First-principles data

Task: estimate the DFT-HSE06 result for Ca on Ga's site next to Fe on Ga's site in wurtzite GaN [P63mc] (charge -1, spin 5/2, about Cs symmetry, nucleus: Ga with 4 N at 1.94 to 1.96 Å, 3.19 Å from the atom with the most spin, mean of 2 alike).
Answer: ⁶⁹Ga quadrupole coupling constant -2.53 MHz, quadrupole asymmetry parameter 0.44, net unpaired spin inside the atomic Voronoi polyhedron 0.009 electrons, s-projected spin magnetization within the atom's PAW sphere 0.002 electrons, local p-channel spin population (PAW-sphere projection) 0.004 electrons and integrated d spin density inside the atomic PAW sphere 0.004 electrons